r2SCAN+U run on Mg2VO4 (I41/amd) finished: hole mass (in the ab plane) = 4.6 m_e, hole mass (along c) = 3.6 m_e
r2SCAN+rVV10 run on C28H18Cl6 (P-1) finished: hole mass (at 3° from [01−1]) = 1.7 m_e, hole mass (at 15° from a) = 29 m_e
r2SCAN run on Sr5Ga2F16 (Ccce) finished: hole mass (along b) = 15 m_e, hole mass (along a) = 27 m_e, hole mass (along c) = 48 m_e
r2SCAN run on Li3Mg5GeSb3 (R3m) finished: hole mass (in the ab plane) = 0.44 m_e, hole mass (along c) = 3.4 m_e
r2SCAN+U run on MgNbMoO6 (P42nm) finished: hole mass (in the ab plane) = 8.1 m_e, hole mass (along c) = 1.6 m_e
r2SCAN+rVV10 run on Lu(ClO4)3·3H2O (P-1) finished: hole mass (at 13° from c) = 43 m_e
r2SCAN+U+rVV10 run on V3SeCl7 (Cm) finished: hole mass (along c) = 2.7 m_e, hole mass (along b) = 7.5 m_e
r2SCAN run on BaAcNpN4 (I4mm) finished: hole mass (in the ab plane) = 2.0 m_e, hole mass (along c) = 2.3 m_e